Simulation summary

Q: What does SevenNet-l3i5 (machine-learned potential) give for rhombohedral RuSc2PbO6 (R3, No. 146) (-1% isotropic strain within the (0001) plane) (remark: without LO-TO splitting)?
A: The highest optical phonon frequency at Γ is 580 1/cm.

Q: What does DFT-PBEsol give for tetragonal CuW4 (I4/mmm, No. 139)?
A: The (ρλ)_ab is 11.12 10⁻¹⁶ Ω m², the ρ_0 × λ (∥ c) is 14.79 10⁻¹⁶ Ω m², the Poisson's ratio (Voigt–Reuss–Hill average) is 0.328, the longitudinal sound velocity v_l (polycrystalline) is 4.936 km/s, the isotropic aggregate V_S is 2.499 km/s and the Θ_D (elastic) is 338.7 K.

Q: What does DFT (r2SCAN) give for monoclinic Sr4AsI5 (C2/m, No. 12) (remark: doubtful)?
A: The electron effective mass is 0.49 mₑ.

Task: estimate the mBEEF result for TaTiN2 (Pmma).
Answer: calculated energy gap 0.0 eV

Q: What does DFT (r2SCAN) give for hexagonal ordered Ta0.2Nb0.8N (P-6m2, No. 187)?
A: The density of states within about 0.2 eV of the Fermi energy is 0.064 states/eV per atom.

Q: What does MACE-MPA-0 (machine-learned potential) give for rhombohedral ZrCaO3 (R-3, No. 148)?
A: The incompressibility is 115 GPa.
When ZrCaO3 (GdFeO3-type perovskite, Pnma) is measured, the bulk modulus is 154 GPa (isothermal, from high-pressure compression).

Task: estimate the DFT (r2SCAN) result for orthorhombic VNbW2Te8 (Imm2, No. 44) (remark: doubtful: it includes the strain energy of another functional's geometry).
Answer: ΔH_f -0.3 eV per atom

Task: estimate the DFT (r2SCAN) result for tetragonal ordered LiCl0.5Br0.5 (P-4m2, No. 115) (pressurized to 1 GPa).
Answer: ε(0) 4